Computed values

- 3C-SiC (F-43m), Mn on Si's site, charge +1, 2 unpaired electrons, no free-carrier scattering: r²SCAN + T-matrix and Boltzmann transport (remark: this method missed its lab check on dopants that give free carriers; the defect's scattering is probably a little low; leaves out scattering by the defect's spin or reorientation; may not be converged in the phonon mesh) lattice thermal conductivity at 300 K for a defect concentration of 1 × 10¹⁷ cm⁻³ 504 W m⁻¹ K⁻¹, phonon thermal conductivity at 300 K and a defect density of 1 × 10¹⁸ cm⁻³ 495 W m⁻¹ K⁻¹, k<sub>L</sub> (300 K, defect conc. 1e19 cm⁻³) 436 W m⁻¹ K⁻¹, lattice thermal conductivity κ<sub>L</sub> (300 K, 1e20 defects/cm³) 279 W m⁻¹ K⁻¹, 300 K lattice thermal conductivity at a defect density of 1E21 cm-3 134 W m⁻¹ K⁻¹